DFT results

According to N12-SX, Zn2BeMgO4 (I-42m) has a volume of 10.4 A^3/atom.